Computed values

Ga6PAs5 (C2) / SevenNet-0 (machine-learned potential) / formation energy per atom: -0.36 eV atom⁻¹
HfFe4Zr (F-43m), cell parameters taken from HfFe4Pd / LAK / electronic DOS in a window of about ±0.2 eV centered on the Fermi energy: 0.512 states/eV per atom / spin polarization ratio near the Fermi energy: 13.58 % / maximum site-projected spin moment: 2.432 μ_B
Si5C3 (P-4m2) / HSE06 / calculated energy gap: 0.00 eV
La4RhLi3 (Pmm2) / PBEsol+DMFT / long-time d-shell moment in the paramagnet (maximum over sites): 0.023 μ_B / largest instantaneous d-shell magnetic moment: 1.189 μ_B / m*/m_band: 1.006
Sc3YSe3S3 (R3) / MACE-MPA-0 (machine-learned potential) / C44: 33.96 GPa / Poisson's ratio (Voigt–Reuss–Hill average): 0.309 / aggregate compressional wave velocity V_P: 5.188 km s⁻¹ / S-wave velocity of the polycrystalline material: 2.727 km s⁻¹ / θ_D from elastic constants: 315.3 K
CsIrF6 (R-3m), under uniaxial strain of -0.75% in the [0001] direction / HSEsol / maximum site-projected spin moment: 1.383 μ_B
Ti3FeO6 (Cmc21) / GW (G0W0 from r²SCAN) / strong-absorption onset (α = 10 μm⁻¹): 0.686 eV / spectral reflectance at 589 nm: 28.01 % / n(589 nm): 2.121 / imaginary part of the refractive index at 589 nm: 1.430 / n(193 nm): 2.646 / imaginary part of the refractive index at 193 nm: 1.393
CaYCo2Ga (Imm2) / vdW-DF-cx / electronic DOS in a window of about ±0.2 eV centered on the Fermi energy: 0.848 states/eV per atom
Co2Pd2Pt (I4mm) / PBEsol / electronic DOS in a window of about ±0.2 eV centered on the Fermi energy: 1.086 states/eV per atom / spin polarization ratio near the Fermi energy: -43.99 % / maximum site-projected spin moment: 1.833 μ_B / local orbital moment on the most magnetic species: 0.070 μ_B / polycrystalline shear modulus in the Voigt-Reuss-Hill approximation: 94.31 GPa / modulus of elasticity (Hill average): 248.9 GPa
Y2C (R-3m) / HSE06 / compression modulus: 69 GPa
Fe4Co2SiGe (P-4m2), +6.75% [001]/[100] shear strain / PET-OMat-S (machine-learned potential) / strain energy E_s: 21.37 meV per atom / shearing stress: 8.984 GPa
TiSn2NbSe3S5 (Pm) / rev-vdW-DF2 / atomic volume: 23.0 Å³/atom